bare Ta(110) surface, ordered monolayer of the phosphonic acid C7H9O3P (R-PO(OH)2 → RPO3H* + ½ H2, R = benzyl), molecules packed at 3.72 per nm², 2 to a cell by rev-vdW-DF2 (remark: this kind of calculation missed its lab check; such tilts were far too large) => mean tilt angle θ of the tails relative to the surface normal 51.5 °
pristine RuAl(110), ordered monolayer of the sulfonic acid C12H26O3S (R-SO3H → RSO3* + ½ H2, R = dodecyl), molecules packed at 3.19 per nm², 2 to a cell by rev-vdW-DF2 (remark: this kind of calculation missed its lab check; r2SCAN+rVV10's magnetism here may be an artefact; such tilts were far too large) => mean tilt angle θ of the tails relative to the surface normal 54.5 °